Calculated properties

Within r2SCAN+rVV10, a C atom (in C13H17Hf; bonded to H, 2 C and Hf; one of 8 alike) of the adsorbed product of the step O-H* + Hf(MeCp)2Me(OMe) → O-Hf(MeCp)2Me* + MeOH on (101)-oriented α-cristobalite SiO₂ with a single-silanol surface concentration of 4.9 × 10¹⁴ cm⁻² (surface coverage 0.61 nm⁻²) (remark: the product may have lower forms) is found to have a bond length C-H of 1.08 Å, a bond length C-C of 1.42 Å, a bond length C-Hf of 2.49 Å and a height above the adsorbate-free surface's top heavy atom of 3.4 Å.